3C-SiC, interstitial Na atom, charge +1, no free-carrier scattering, 1e20 defects/cm³
functional: PBEsol (partly with r2SCAN force constants) + T-matrix and Boltzmann transport
remark: the same calculation in r2SCAN missed its lab check on dopants that give free carriers; the defect's scattering is probably a little low; may not be converged in the phonon mesh
reduction of the lattice thermal conductivity at 300 K: 47 %
added thermal resistivity at 300 K: 1.9 m K/kW